[r²SCAN] monoclinic Na2PbTiO4 [C2], nonmagnetic calculation: theoretical density = 4.96 g/cc, E_coh per atom = 4.88 eV/atom
[r2SCAN+rVV10] tetragonal GdIn4Te5 [I4/m]: theoretical density = 6.67 g/cc, energy relative to competing phases = 74 meV per atom, E_coh per atom = 3.38 eV/atom, DOS at E_F = 0.37 per eV per atom
[r²SCAN] cubic Fe9Rh3Ir4 [Pm-3m]: theoretical density = 12.30 g/cc, energy relative to competing phases = 25 meV per atom, E_coh per atom = 5.61 eV/atom, DOS at E_F = 0.62 per eV per atom
[GGA-PBE] monoclinic rubidium dititanate (Rb2Ti2O5) [C2/m]: theoretical density = 3.73 g/cc, energy relative to competing phases = -22 meV per atom, E_coh per atom = 5.75 eV/atom